With r2SCAN+rVV10, we obtain for KSbSe2 (R-3m) a m$_e$* of 0.21 mₑ.

With r2SCAN meta-GGA, we obtain for wulfenite (MoO$_4$Pb) (I4$_1$/a) a m$_e$* of 1.17 mₑ.

Calculations on CsPbI3 (Cmcm) with r2SCAN+rVV10 yield a m$_e$* of 0.38 mₑ.

With r2SCAN meta-GGA, we obtain for NaGaO2 (R-3m) a m$_e$* of 0.33 mₑ.

With r2SCAN meta-GGA, we obtain for scheelite-type O$_4$SiZr a m$_e$* of 7.05 mₑ.

Calculations on α-ClHfN with r2SCAN+D4 yield a m$_e$* of 0.60 mₑ.

Calculations on cubic Br$_3$PbRb with r2SCAN+rVV10 yield a m$_e$* of 0.27 mₑ.

Calculations on the sodium indium oxide NaInO$_2$ (R$\bar{3}$m) with r2SCAN meta-GGA yield a m$_e$* of 0.31 mₑ.

With r2SCAN+D4, we obtain for BrOSc (C2/m) a m$_e$* of 2.84 mₑ.